Compound	System	Method	Remark	Result
freestanding (011)-oriented monoclinic Hf$_{0.5}$Zr$_{0.5}$O$_{2}$ (P21/c) thin film with a thickness of 8 cation layers	hafnium and zirconium in alternating planes, 1 × (replacement of 3 O with 2 N) on each side per 38 Å² surface cell	r2SCAN+rVV10	not checked against measurements	mean cation Bader charge in cation layer 1 (counted from the face with the higher vacuum level) 2.44 e; mean cation Bader charge in cation layer 2 (counted from the face with the higher vacuum level) 2.56 e; mean cation Bader charge in cation layer 3 (counted from the face with the higher vacuum level) 2.63 e; mean cation Bader charge in cation layer 4 (counted from the face with the higher vacuum level) 2.66 e; mean cation Bader charge in cation layer 5 (counted from the face with the higher vacuum level) 2.66 e; mean cation Bader charge in cation layer 6 (counted from the face with the higher vacuum level) 2.64 e
a free-standing (111) film of 6 cation layers cut from polar orthorhombic (Pca21) HfO2	polar axis c, with 1 × (OH⁻ added on the positive face and H⁺ added on the negative face) per 45 Å² cell	r2SCAN+rVV10	not checked against measurements	mean cation Bader charge in cation layer 1 (counted from the polarization's positive face) 2.65 e; mean cation Bader charge in cation layer 2 (counted from the polarization's positive face) 2.66 e; mean cation Bader charge in cation layer 3 (counted from the polarization's positive face) 2.67 e; mean cation Bader charge in cation layer 4 (counted from the polarization's positive face) 2.66 e; mean cation Bader charge in cation layer 5 (counted from the polarization's positive face) 2.67 e; mean cation Bader charge in cation layer 6 (counted from the polarization's positive face) 2.64 e
isolated slab with 8 metal-atom layers built from bulk P42/nmc ZrO$_{2}$ in the (100) orientation	top and bottom surfaces each with 1 NH$_{3}$ added per 37 Å², Miller indices of the 3.6 × 3.6 × 5.2 Å cell	r2SCAN+rVV10	not checked against measurements; it may have no barrier to the lower form; only metastable	mean cation Bader charge in cation layer 1 (counted from the surface, mean of both faces) 2.62 e; mean cation Bader charge in cation layer 2 (counted from the surface, mean of both faces) 2.69 e; mean cation Bader charge in cation layer 3 (counted from the surface, mean of both faces) 2.68 e; mean cation Bader charge in cation layer 4 (counted from the surface, mean of both faces) 2.69 e
free-standing (100) AlN slab (bct, P42/mnm) comprising 6 cation layers	indexed with a = 5.3 Å, b = 5.3 Å, c = 3.1 Å, (2×1) slab, each surface with 3 adsorbed H$_{2}$O per 33 Å²	r2SCAN+rVV10	not checked against measurements	mean cation Bader charge in cation layer 1 (counted from the surface, mean of both faces) 2.45 e; mean cation Bader charge in cation layer 2 (counted from the surface, mean of both faces) 2.42 e; mean cation Bader charge in cation layer 3 (counted from the surface, mean of both faces) 2.42 e
unsupported (101) slab of rutile GeO$_{2}$ (space group P42/mnm) containing 10 cation layers	unpassivated	r2SCAN+rVV10	not checked against measurements	mean cation Bader charge in cation layer 1 (counted from the surface, mean of both faces) 2.45 e; mean cation Bader charge in cation layer 2 (counted from the surface, mean of both faces) 2.59 e; mean cation Bader charge in cation layer 3 (counted from the surface, mean of both faces) 2.59 e; mean cation Bader charge in cation layer 4 (counted from the surface, mean of both faces) 2.59 e; mean cation Bader charge in cation layer 5 (counted from the surface, mean of both faces) 2.59 e
unsupported (0001) film of hexagonal (P-3m1) La$_{2}$O$_{3}$, 4 cation layers thick	indexed with a = 3.9 Å, b = 3.9 Å, c = 6.1 Å, (2×2) slab, each surface with 3 adsorbed HCl per 53 Å²	r2SCAN+rVV10	not checked against measurements; the film left that phase as it relaxed, and what it became depends on the search; the phase may yet survive in DFT; sensitive to the arrangement of H	mean cation Bader charge in cation layer 1 (counted from the face with the higher vacuum level) 2.11 e; mean cation Bader charge in cation layer 2 (counted from the face with the higher vacuum level) 2.10 e; mean cation Bader charge in cation layer 3 (counted from the face with the higher vacuum level) 2.10 e; mean cation Bader charge in cation layer 4 (counted from the face with the higher vacuum level) 2.11 e